{"formula": "TiAgSc2N4", "sg": "P-6m2", "xc": "PET-MAD-S 1.6 (machine-learned potential)", "lowest optical-branch frequency at the BZ center (negative for an imaginary mode) [cm⁻¹]": 93.39}
{"formula": "MgB2H8", "case": "two-dimensional (2D) nanosheet", "xc": "PBEsol", "lowest optical-branch frequency at the BZ center (negative for an imaginary mode) [cm⁻¹]": -375.5}
{"formula": "ordered Mg0.25Zn0.75S0.75Se0.25", "sg": "P3m1", "xc": "PBEsol", "lowest optical-branch frequency at the BZ center (negative for an imaginary mode) [cm⁻¹]": 42.61}
{"formula": "ordered In0.5Ga0.5N", "sg": "R-3m", "xc": "PBE", "lowest optical-branch frequency at the BZ center (negative for an imaginary mode) [cm⁻¹]": 117.7}
{"formula": "sinoite (Si2N2O)", "case": "+3% biaxial strain in (001), no Poisson relaxation", "xc": "MACE-MPA-0 (machine-learned potential)", "lowest optical-branch frequency at the BZ center (negative for an imaginary mode) [cm⁻¹]": 181.9}
{"formula": "RuAg", "sg": "P4/mmm", "case": "on the lattice of RuIr", "xc": "PBEsol", "lowest optical-branch frequency at the BZ center (negative for an imaginary mode) [cm⁻¹]": 199.4}
{"formula": "MgZnO2", "sg": "Pmn21", "case": "-3% uniaxial strain along [010], other dimensions held", "xc": "MACE-MPA-0 (machine-learned potential)", "lowest optical-branch frequency at the BZ center (negative for an imaginary mode) [cm⁻¹]": 108.0}
{"formula": "ZrGeSi4N8", "sg": "F-43m", "xc": "PBEsol", "lowest optical-branch frequency at the BZ center (negative for an imaginary mode) [cm⁻¹]": 216.7, "one-third of the trace of the high-frequency dielectric tensor": 6.647, "directionally averaged long-wavelength refractive index": 2.578, "birefringence (n_e − n_o)": 0.000}
{"formula": "trigonal Se", "sg": "P3121", "case": "(0001) plane strained biaxially by +3%", "xc": "MACE-MPA-0+D3(BJ) (machine-learned potential)", "lowest optical-branch frequency at the BZ center (negative for an imaginary mode) [cm⁻¹]": 76.65}
{"formula": "Fe6Co5Ni", "sg": "Cmmm", "xc": "PET-OMat-S (machine-learned potential)", "lowest optical-branch frequency at the BZ center (negative for an imaginary mode) [cm⁻¹]": 105.5}
{"formula": "CaSnSe2", "sg": "R-3m", "xc": "MACE-MPA-0 (machine-learned potential)", "lowest optical-branch frequency at the BZ center (negative for an imaginary mode) [cm⁻¹]": 48.45}
{"formula": "AlGaInP3", "sg": "Cm", "xc": "GFN1-xTB (tight binding)", "lowest optical-branch frequency at the BZ center (negative for an imaginary mode) [cm⁻¹]": 68.39}
{"formula": "LuGa3", "sg": "Pm-3m", "xc": "MACE-MPA-0 (machine-learned potential)", "lowest optical-branch frequency at the BZ center (negative for an imaginary mode) [cm⁻¹]": 82.43}
{"formula": "CuLaOSe", "sg": "P4/nmm", "case": "(110) plane strained biaxially by -1.5%", "xc": "PBEsol", "lowest optical-branch frequency at the BZ center (negative for an imaginary mode) [cm⁻¹]": 53.51, "one-third of the trace of the high-frequency dielectric tensor": 8.333, "directionally averaged long-wavelength refractive index": 2.887}
{"formula": "AlScYN3", "sg": "Imm2", "xc": "LDA", "lowest optical-branch frequency at the BZ center (negative for an imaginary mode) [cm⁻¹]": -224.0}
{"formula": "Pb3Si5", "sg": "Amm2", "xc": "PBEsol", "lowest optical-branch frequency at the BZ center (negative for an imaginary mode) [cm⁻¹]": 13.17}
{"formula": "zinc-blende TaC", "case": "under +4.5% shear between [001] and [110]", "xc": "PET-MAD-S 1.6 (machine-learned potential)", "lowest optical-branch frequency at the BZ center (negative for an imaginary mode) [cm⁻¹]": 632.6}
{"formula": "ordered Ta0.75Nb0.25C", "sg": "Pm-3m", "xc": "PBE", "lowest optical-branch frequency at the BZ center (negative for an imaginary mode) [cm⁻¹]": 145.6}
{"formula": "SnAuMgLi", "sg": "F-43m", "xc": "PET-OMat-S (machine-learned potential)", "lowest optical-branch frequency at the BZ center (negative for an imaginary mode) [cm⁻¹]": 93.89}
{"formula": "P-AuBr", "case": "+1% axial strain in the [100] direction", "xc": "PBE+D3(BJ)", "lowest optical-branch frequency at the BZ center (negative for an imaginary mode) [cm⁻¹]": 21.34, "one-third of the trace of the high-frequency dielectric tensor": 6.282, "directionally averaged long-wavelength refractive index": 2.506}
{"formula": "Al2GaAsSb2", "sg": "Imm2", "xc": "MACE-MPA-0 (machine-learned potential)", "lowest optical-branch frequency at the BZ center (negative for an imaginary mode) [cm⁻¹]": 68.71}
{"formula": "2H-WSe2", "sg": "P63/mmc", "case": "+2% axial strain in the [11-20] direction", "xc": "LDA", "lowest optical-branch frequency at the BZ center (negative for an imaginary mode) [cm⁻¹]": 28.34}
{"formula": "Mo2WNbS8", "sg": "P3m1", "xc": "GFN1-xTB (tight binding)", "lowest optical-branch frequency at the BZ center (negative for an imaginary mode) [cm⁻¹]": 11.67}
{"formula": "TiCaNP", "sg": "R3m", "xc": "PET-OMAD-S (machine-learned potential)", "lowest optical-branch frequency at the BZ center (negative for an imaginary mode) [cm⁻¹]": 166.0}